First-principles data

DFT (r2SCAN) run on amorphous ternary oxide containing gallium and zinc in a mole ratio of 5 to 1, O atom (bonded to 2 Ga and 1 Zn; 2.76 Å from the defect) at an O vacancy holding two H (charge 0; as two H on metals; the missing O was bonded to 3 Ga; nearest metals Ga at 1.7 Å, Ga at 1.9 Å, Ga at 2.0 Å, Ga at 3.2 Å and Zn at 3.2 Å) (remark: not checked against measurements; a learned potential made the glass; includes a lasting rearrangement of the glass; with the core hole its sign may differ) finished: initial-state O 1s binding-energy shift (relative to its element's mean in the defect-free film) = -0.14 eV, initial-state O 1s binding-energy shift (relative to the same atom without the defect) = -0.41 eV
PBEsol on HSE06 geometries run on α-quartz SiO2 (P3221), Cu interstitial adjacent to substitutional Ga on the Si site, charge -1, spin 1/2, about C1 symmetry, nucleus: Si with 4 O at 1.64 to 1.72 Å and 1 Cu at 2.34 Å, 2.34 Å from the atom with the most spin (remark: this charge is never the stable one) finished: net spin on the atom (in its Voronoi cell) = 0.159 electrons
hybrid DFT (HSE06) run on m-HfO2, substitutional Zr on the Hf site adjacent to substitutional Ta on the Hf site, charge -1, spin 1, about C1 symmetry, nucleus: O with 1 Zr at 2.15 Å, 2 Hf at 2.15 to 2.23 Å and 1 Ta at 2.20 Å, 2.2 Å from the atom with the most spin finished: principal ¹⁷O hyperfine value (smallest in size) = -2.39 MHz, principal ¹⁷O hyperfine value (middle in size) = 2.50 MHz, principal ¹⁷O hyperfine value (largest in size) = 6.23 MHz, core-polarization part of the isotropic ¹⁷O hyperfine coupling = 1.38 MHz
PBE0-D3(BJ)//ωB97X-D3(BJ) run on the gas-phase dissociative electron attachment e⁻ + GeF(hmds) → GeF⁻ + hmds, hmds: bis(trimethylsilyl)amido (remark: not checked against measurements) finished: thermochemical threshold energy at 0 K = 2.90 eV
HSE06 ΔSCF on r²SCAN+rVV10 geometries run on amorphous Al2O3 with a surface OH density of 7.2 nm⁻², C atom (in a molecule with no bond to the surface; bonded to H, 2 C and Ru; C-C 1.41 to 1.42 Å, C-Ru 2.25 Å; one of 6 alike) of intact adsorbed (benzene)(1,3-cyclohexadiene)ruthenium, θ = 0.90 nm⁻² (remark: not checked against measurements; one small patch, and a learned potential made the glass; the surface is metastable, as it has a lower form) finished: core-level C 1s binding-energy shift (relative to C bonded to H, 2 C and Ru in gaseous Ru(C6H6)(chd), a mean over 6 such atoms) = -0.51 eV
LAK on r²SCAN geometries run on amorphous form of Ga2O3, Ga atom (bonded to 5 O; 3.37 Å from the defect) at an O vacancy (charge +2; the missing O was bonded to 2 Ga; nearest metals Ga at 2.5 Å, Ga at 2.9 Å, Ga at 3.2 Å, Ga at 3.4 Å and Ga at 3.6 Å) (remark: such values missed their lab check; a learned potential made the glass; includes a lasting rearrangement of the glass) finished: quadrupole coupling C_Q of ⁷¹Ga = -20.8 MHz
DFT (LDA) run on bilayer of GaSe-type GaInS2 (S-In-Ga-S from the bottom) on HfSe2 midway between AbC AbbA and AbC BccB stacking, stacking order: bottom → top, anions: uppercase, in-plane lattices: strained to match (remark: not checked against measurements) finished: energy relative to AbC AbbA stacking = 25.33 meV per unit cell, interlayer spacing between the facing atomic planes = 3.022 Å, electrostatic potential step (vacuum above minus below) = 369.8 mV
DFT (r2SCAN) run on HfSiO4 (I41/amd), Zn on Hf's site, net spin 1 μB at charge -1 and 0 μB at charge -2 (remark: one charge is never the lowest (negative U); less sure for a partly filled level) finished: mass-weighted displacement ΔQ between the charge states (-1/-2) = 1.57 amu^½ Å, largest displacement of an atom between the charge states (-1/-2) = 0.11 Å
G0W0@ωB97X-D3(BJ)//ωB97X-D3(BJ) run on gaseous P(NEtMe)2(OH), name: bis(ethylmethylamino)(hydroxy)phosphine finished: binding energy of occupied level 13 (counted from the highest, with levels of like energy grouped) = 15.8 eV, binding energy of occupied level 14 (counted from the highest, with levels of like energy grouped) = 16.4 eV, binding energy of occupied level 15 (counted from the highest, with levels of like energy grouped) = 17.0 eV, binding energy of occupied level 16 (counted from the highest, with levels of like energy grouped) = 18.4 eV, binding energy of occupied level 17 (counted from the highest, with levels of like energy grouped) = 19.6 eV
DFT (LDA) run on polar orthorhombic (Pca21) ZrO2 with Zn on 3.12% of the cation sites and W on 3.12% of the cation sites, σ = 0, Zr30ZnWO64 SQS (one configuration), homogeneous P reversal through Pbcm, O anions traversing the metal planes (remark: not checked against measurements) finished: switching barrier = 127.7 meV per formula unit, energy of the reversed state relative to the start, with the dopants left in place = -0.8 meV per formula unit, spontaneous polarization (half the charge switched along c) = 67.3 μC/cm²
r²SCAN molecular dynamics run on bare p(2×2) buckled-dimer (100) surface of germanium modified by adding 15.6 fluorine atoms per square nanometer, recoil ejection of GeF3 from the surface, COM kick to GeF3 along the outward normal, E_recoil = 3.807 eV, 1 Ge-Ge bond to slab, group's Ge at depth 1.12 Å from topmost atom, A_cell = 1.28 nm², T = 0 K, one run finished: largest displacement in the slab (as the GeF3 comes clear) = 0.94 Å
r²SCAN+rVV10 run on bare Ir(111), band of the symmetric N-C stretch of CH3 bonded to N (one mode per cell) at the reacting site before the step SiMe3* → SiMe2* + Me* (earlier: SiMe3(NMe2) dissociates at its bond to NMe2), 1.0 nm² cell (remark: such values missed their lab check in r2SCAN+rVV10) finished: harmonic wavenumber = 915 cm-1, harmonic wavenumber with D in place of H = 796 cm-1
DFT (r2SCAN) run on amorphous oxide with a metal composition of In:Ga:Zn = 4:2:3, In atom (neighbours O at 2.05, 2.06, 2.12, 2.22 and 2.22 Å; nearest metal Zn at 3.11 Å; 2.44 Å from the defect) at an O vacancy with one H 2.8 Å away (charge 0; as H on metal; the missing O was bonded to 2 In and 1 Ga; the metals nearest to the vacant site are Ga at 1.8 Å, Ga at 2.3 Å, In at 2.4 Å, Zn at 2.5 Å and In at 2.9 Å) (remark: not checked against measurements; a learned potential made the glass; it may ionize in a larger cell; this method's Ga and In couplings were 30 to 70% too small in two measured radicals; the isotropic part lacks core polarization; this form is never the stable one in HSE06) finished: isotropic ¹¹⁵In hyperfine coupling = -35.6 MHz, principal ¹¹⁵In hyperfine value (smallest in size) = -32.3 MHz, principal ¹¹⁵In hyperfine value (middle in size) = -36.6 MHz, principal ¹¹⁵In hyperfine value (largest in size) = -38.1 MHz
rev-vdW-DF2 run on CH2CH2OH on C2H5-precovered Ru(0001) (4.9 C2H5/nm²), periodic surface cell of 1.02 square nanometres (remark: the layer has a lower arrangement that the search missed; the search may have missed a lower arrangement of the layer) finished: net Bader charge on the adsorbate = -0.30 e, work function change on adsorption = -0.20 eV, highest harmonic wavenumber of the adsorbate = 3556 cm-1
r²SCAN with HSE06 band edges run on gallium aluminum arsenide Ga7AlAs8 (F-43m), substitutional H on the As site, ordered alloy, 16e site, 4 Ga neighbours at a mean 2.46 Å finished: zero phonon line (electron capture at charge +2) = 0.77 eV, relaxation energy (electron capture at charge +2) = 0.30 eV, classical barrier to nonradiative capture (electron capture at charge +2) = 0.18 eV
LAK with a full core hole on r²SCAN geometries run on amorphous In-Zn oxide (In:Zn = 1:2), O atom (neighbours Zn at 1.94 Å (which has 4 O), Zn at 1.95 Å (4 O), Zn at 2.06 Å (4 O), In at 2.07 Å (5 O)), defect-free, quenched sample 6, 1 eV broadening, energy scale calibrated to ZnO's measured peak (remark: such values missed their lab check; a learned potential made the glass) finished: onset of the O K-edge absorption (where the cross-section reaches 0.25 Mb) = 532.00 eV, centroid of the O K-edge absorption (over 528 to 548 eV) = 538.61 eV, peak energy of the O K-edge absorption (1st of 3 peaks) = 534.3 eV, peak energy of the O K-edge absorption (2nd of 3 peaks) = 537.6 eV, peak energy of the O K-edge absorption (3rd of 3 peaks) = 543.9 eV
DD-RSH-CAM run on zinc telluride ZnTe (F-43m), substitutional Gd on the Zn site (remark: spin-orbit coupling matters here, and is left out; this method missed its lab check; 4f levels left out) finished: transition level above valence band (+1/0) = 2.15 eV, transition level below conduction band (+1/0) = 0.66 eV, transition level above valence band (0/-1) = 2.53 eV, transition level below conduction band (0/-1) = 0.27 eV
DFT (r2SCAN) run on amorphous oxide with a metal composition of In:Ga:Zn = 2:1:2, 28 Zn atoms, defect-free, melt-quenched sample 7 (remark: not checked against measurements; a learned potential made the glass) finished: standard deviation over atoms of the initial-state Zn 1s shift = 0.28 eV, lowest initial-state Zn 1s binding-energy shift (relative to their mean) = -0.45 eV, highest initial-state Zn 1s binding-energy shift (relative to their mean) = 0.73 eV
PBEsol on HSE06 geometries run on tetragonal GeO2, substitutional Tc on the Ge site, charge 0, spin 3/2, about D2h symmetry, nucleus: Ge with 6 O at 1.86 to 1.92 Å, 2.92 Å from the atom with the most spin, mean of 2 alike (remark: the isotropic part lacks core polarization) finished: isotropic ⁷³Ge hyperfine coupling a = -13.2 MHz, axial ⁷³Ge hyperfine coupling b (A∥ = a + 2b) = -0.27 MHz
harmonic transition-state theory on optB88-vdW//rev-vdW-DF2 run on HCN* → CH* + N* on Al/Ru-terminated RuAl(110) (remark: the same calculation in rev-vdW-DF2 missed its lab check on barriers) finished: log10 of the forward rate constant in s⁻¹ (200 °C) = -1.2, log10 of the forward rate constant in s⁻¹ (300 °C) = 1.3, log10 of the forward rate constant in s⁻¹ (400 °C) = 3.1, log10 of the backward rate constant in s⁻¹ (300 °C, per site at unit coverages) = -2.5, log10 of the reaction probability per collision from the gas (300 °C) = 0.0
rev-vdW-DF2 run on MoCl4* + SiH3* → MoCl3* + SiH3Cl* on Mo/Si-terminated t-MoSi2(110) finished: Mo-Cl distance in the transition state (breaking bond) = 4.74 Å, Cl-Si distance in the transition state (forming bond) = 2.97 Å, magnitude of the transition state's imaginary frequency (rigid slab) = 75 cm-1, net Bader charge on the adsorbate in the transition state = -1.50 e, zero-point correction to the forward barrier = -0.01 eV
RPBE//rev-vdW-DF2 run on H atom on the Al-terminated θ-CuAl2(001) surface precovered with 7.5 I/nm², periodic surface cell of 1.46 square nanometres (remark: the same calculation in rev-vdW-DF2 missed its lab check on clean surfaces; the surface itself rearranges; may include a further rebuilding of the surface) finished: formation energy (against H2(g)) = 0.21 eV, change in adsorption energy from the clean surface (positive if weaker) = 0.24 eV
RPBE//r²SCAN+rVV10 run on Si(111), with one H on each top Si atom, etch step Cl2(g) → Cl (on a further Si) + Cl (on a further Si), with the surface's Si-Si and Si-Si parted, and Si-H formed (the first reaction of Cl2 near the Si-Si back bond of (*Si)SiCl3; once the site has reacted with 2 HCl), 1.15 nm² cell (remark: r2SCAN+rVV10 missed its lab check on barriers; another bond may react more easily) finished: activation barrier (from the adsorbed state) = 0.95 eV, transition-state energy (relative to the separated reactants) = 1.10 eV, reverse barrier = 1.12 eV, overall barrier (largest rise from any state to a later one) = 1.10 eV
B3LYP-D4/C-PCM run on the aqueous oxidation of the Si-Si bond of SiH2(SiH3)-SiH3 (a cluster model of silicon) by H2O2, no further explicit waters, etchant at 1 mol/L, one-step oxidation (remark: this method missed its lab check) finished: Gibbs energy rise at 25 °C (between the two points that set ωB97M-V's barrier) = 166.8 kJ/mol